hexagonal Cd2Ti (space group P63/mmc, hexagonal); SevenNet-l3i5 (machine-learned potential); elastic constant C11 94.72 GPa; elastic constant C12 50.72 GPa; elastic constant C13 32.67 GPa; elastic constant C33 67.83 GPa; elastic constant C44 -0.45 GPa
cubic Ni4CdZnO8 (space group F-43m, cubic); MACE-MPA-0 (machine-learned potential); elastic constant C11 146.1 GPa; elastic constant C12 172.5 GPa; elastic constant C44 77.57 GPa
cubic SnNb3 (space group Pm-3m, cubic); PET-OMAD-S (machine-learned potential) (remark: doubtful: the cell is unstable against strain in DFT); elastic constant C11 139.0 GPa; elastic constant C12 171.6 GPa; elastic constant C44 87.12 GPa
BaRu2Sb2S (space group P4/mmm); PET-OMat-S (machine-learned potential); elastic constant C11 160.1 GPa; elastic constant C12 70.00 GPa; elastic constant C13 42.17 GPa; elastic constant C33 74.71 GPa; elastic constant C44 13.96 GPa
trigonal InCuNi (space group P3m1, trigonal); MACE-MPA-0 (machine-learned potential); elastic constant C11 203.5 GPa; elastic constant C12 98.60 GPa; elastic constant C13 73.29 GPa; elastic constant C33 158.1 GPa; elastic constant C44 28.96 GPa
Fe3GaC (space group Pm-3m); GGA-PBEsol (remark: doubtful); elastic constant C11 496.0 GPa; elastic constant C12 127.7 GPa; Hill-averaged Poisson ratio 0.315; longitudinal wave velocity of the polycrystalline aggregate 7.016 km s⁻¹
tetragonal NbAlO4 (space group P-4m2, tetragonal); GGA-PBEsol (remark: doubtful: the cell is unstable against strain in DFT); elastic constant C11 383.2 GPa; elastic constant C12 272.4 GPa; elastic constant C13 75.09 GPa; elastic constant C33 288.2 GPa; elastic constant C44 -710.3 GPa
rhombohedral Mn2OSe (space group R-3m, rhombohedral); SevenNet-l3i5 (machine-learned potential); elastic constant C11 81.17 GPa; elastic constant C12 102.1 GPa; elastic constant C13 72.54 GPa; elastic constant C33 178.0 GPa; elastic constant C44 48.18 GPa
tetragonal Al2Mo (space group I4/mmm, tetragonal); GGA-PBE (remark: doubtful: the cell is unstable against strain in DFT); elastic constant C11 109.2 GPa; elastic constant C12 199.4 GPa; elastic constant C13 106.6 GPa; elastic constant C33 215.9 GPa; elastic constant C44 79.69 GPa
tetragonal AlWN (space group P4/nmm, tetragonal); PET-OMAD-S (machine-learned potential); elastic constant C11 439.0 GPa; elastic constant C12 176.4 GPa; elastic constant C13 90.42 GPa; elastic constant C33 264.4 GPa; elastic constant C44 -20.26 GPa
rhombohedral AgRb3O2 (space group R-3c, rhombohedral); SevenNet-0 (machine-learned potential); elastic constant C11 28.47 GPa; elastic constant C12 16.44 GPa; elastic constant C13 15.21 GPa; elastic constant C33 51.70 GPa; elastic constant C44 1.30 GPa
tetragonal NaRbHI (space group P4mm, tetragonal); GGA-PBE; elastic constant C11 23.49 GPa; elastic constant C12 5.07 GPa; elastic constant C13 4.25 GPa; elastic constant C33 24.57 GPa; elastic constant C44 0.16 GPa
rhombohedral CdSrO2 (space group R-3m, rhombohedral); DFT-LDA; elastic constant C11 200.1 GPa; elastic constant C12 106.7 GPa; elastic constant C13 90.09 GPa; elastic constant C33 181.3 GPa; elastic constant C44 48.76 GPa
cubic SnInSc (space group F-43m, cubic); GGA-PBEsol (remark: doubtful: the cell is unstable against strain in DFT); elastic constant C11 34.11 GPa; elastic constant C12 56.17 GPa; elastic constant C44 -21.40 GPa
CdS (space group P3221); DFT-LDA (remark: doubtful: the cell is unstable against strain in DFT); elastic constant C11 7.89 GPa; elastic constant C12 -50.45 GPa; elastic constant C13 -21.26 GPa; elastic constant C33 66.45 GPa; elastic constant C44 29.00 GPa
trigonal GaScLaN3 (space group P3m1, trigonal); PET-OMat-S (machine-learned potential); elastic constant C11 167.2 GPa; elastic constant C12 180.6 GPa; elastic constant C13 82.67 GPa; elastic constant C33 295.5 GPa; elastic constant C44 17.84 GPa